Computed values

r²SCAN+rVV10 gives the etch step (*Ge)2(*SiH)GeH + H2O2(g) → (*Ge)2GeH(OH) + *SiH(OH) (H2O2 breaking the Ge-Si dimer bond) on Si0.5Ge0.5(100)-(2×1) with its dimer atoms each bearing one H (simulation cell with a 1.22 nm² cross-section parallel to the surface) (remark: not checked against measurements; one random arrangement of the alloy) a reaction energy (from the separated reactants to the product) of -4.71 eV.

optB88-vdW//r²SCAN+rVV10 gives the reaction CoCp(CO)2 → C7H4CoO2* + H* (by C-H scission; CoCp(CO)2 = dicarbonyl(cyclopentadienyl)cobalt) on clean ruthenium (0001) surface (cell footprint 1.01 nm²) (remark: not checked against measurements) a reaction energy (from the separated reactants to the adsorbed products) of -2.95 eV.

RPBE//rev-vdW-DF2 gives splitting of chemisorbed CH3CHCH into adsorbed CH2CHCH and a hydrogen adatom on Si-terminated NiSi2(111) (remark: not checked against measurements) a reaction energy (each species adsorbed separately) of 0.33 eV.

rev-vdW-DF2 gives IrCl(CO)* dissociation into IrCl* and CO* on the Al/Ir-terminated IrAl(110) surface (remark: this method puts whole depositions too far uphill) a reaction energy (each species adsorbed separately) of -0.02 eV.

rev-vdW-DF2//r²SCAN+rVV10 predicts that the etch step (*Si)2(*SiF)CF → the surface without it + CF2(g) (CF2 leaving, with its neighbour's F; C in place of the reacting Si atom) on (100) silicon with a 2×1 dimer reconstruction and every dimer atom singly F-terminated (computational cell spanning 1.18 nm² in the surface plane) (remark: r2SCAN+rVV10 missed its lab check on desorption; for the first to leave a perfect terrace) has a reaction energy (to the separated products) of 5.97 eV.

RPBE//rev-vdW-DF2 gives the CH3NH2* → CH3* + NH2* reaction on nickel-terminated δ-Ni2Si(100) (axes b < a < c) (remark: not checked against measurements) a reaction energy (each species adsorbed separately) of 0.11 eV.

rev-vdW-DF2 on r²SCAN+rVV10 geometries gives the reaction Si-O + HF → Si-F + H-O of one molecule with one Si-O bond in organosilicate glass (SiCOH) with two methyl groups to three Si (modelled as Si27C18O45H54) (at one 1.64 Å bond picked for a low product, with the attacked Si bonded to 3 O and 1 C, and the leaving O to 2 Si at an angle of 134° to the bond) (remark: the same calculation in r2SCAN+rVV10 missed its lab check on reaction energies; the glass is a bond-switching model) a reaction energy (from the free gas and the empty glass, negative if favourable) of -0.70 eV.

r²SCAN+rVV10//rev-vdW-DF2 gives the reaction N2* → 2 N* on Co/Si-terminated CoSi(100) precovered with 15.4 Si per nm² (1.17 nm² of surface per periodic cell) (remark: not checked against measurements; the surface itself rearranges; the slab's lower magnetic state isn't used) a reaction energy (each species adsorbed separately) of -3.11 eV.

r²SCAN on r²SCAN+rVV10 geometries predicts that the reaction Si-CH3 + H2 → Si-H + CH4 of one molecule with one Si-CH3 bond in OSG network (SiCOH) of composition Si30C10O55H30 with a third as many CH3 groups as silicon atoms (lowest of all such bonds tested) (remark: the same calculation in r2SCAN+rVV10 missed its lab check on reaction energies; the glass is a bond-switching model) has a reaction energy (from the free gas and the empty glass, with the by-product removed to the gas, negative if favourable) of -0.31 eV.

optB88-vdW//rev-vdW-DF2 gives the reaction Si2H6* → SiH3SiH2* + H* on Si-terminated tetragonal MoSi2(112) precovered with 16.9 Si per nm² (1.24 nm² cell) (remark: not checked against measurements; the surface itself rearranges; the layer rearranges into a lower form than its reference; the layer has a lower arrangement that the search missed) a reaction energy (each species adsorbed separately) of -1.33 eV.

r²SCAN+rVV10//rev-vdW-DF2 predicts that the reaction SiCH2CHCH2* → CH2CHCH2* + Si* on Si-terminated PtSi(011) (axes b < a < c) (remark: not checked against measurements) has a reaction energy (each species adsorbed separately) of 0.07 eV.

r²SCAN+rVV10 gives the reaction Si-O + HCl → Si-Cl + H-O of one molecule with one Si-O bond in Si2N2O in the amorphous state (for one 1.63 Å Si–O bond selected for low transition-state energy, attacked Si coordinated by 3 O and 1 N, leaving O by 2 Si, Si–O–Si angle 122°) (remark: this method missed its lab check on reaction energies; a learned potential made the glass; the attacked bond doesn't fully break) a reaction energy (from the free gas and the empty glass, negative if favourable) of 0.00 eV.

RPBE//rev-vdW-DF2 predicts that the reaction C2H2* + O* → CHC* + OH* on the Cu(111) surface (remark: not checked against measurements) has a reaction energy (each species adsorbed separately) of 0.11 eV.

RPBE//rev-vdW-DF2 predicts that CH3CCHCCH2(a) → CH2CCHCCH2(a) + H(a) on NiAl(110)-Al/Ni (remark: not checked against measurements) has a reaction energy (each species adsorbed separately) of 0.30 eV.

rev-vdW-DF2//r²SCAN+rVV10 gives the reaction Ru(C6H6)(chd·H)* + H2 → Ru(chd·H)(H2)* + C6H6 (with the co-reactant's H-H bond parted) on amorphous Si3N4 with 4.3 NH2 and 4.3 NH per nm², carrying the product of N-H* + Ru(C6H6)(chd) → N-Ru(C6H6)(chd·H)* (cell footprint 1.16 nm²) (remark: not checked against measurements; its edge-sharing tetrahedra may be unusually reactive; one patch of a glass that a learned potential made; the precursor's own reaction is doubtful; the slab has a lower form) a reaction energy (from the separated reactants to the adsorbed products) of -0.42 eV, a reaction energy (from the separated reactants to the separated products) of 0.44 eV and a desorption energy of the gaseous product of 0.86 eV.

optB88-vdW//r²SCAN+rVV10 gives the reaction [C5H9O2]* + Ru(tmm)(CO)3 → [C5H9O2]Ru(tmm)(CO)2* + CO (Ru(tmm)(CO)3 = tricarbonyl(trimethylenemethane)ruthenium) at a full inhibitor layer of pivalic acid (bound by tBuCOOH + OH* → C5H9O2* + H2O; 2.8 per nm²) on amorphous SiO2 with 4.1 OH per nm² (1.45 nm² cell) (remark: not checked against measurements; one patch of a glass that a learned potential made; the slab has a lower form) a reaction energy (from the separated reactants to the adsorbed products) of 0.81 eV and a reaction energy (from the separated reactants to the separated products) of 0.97 eV.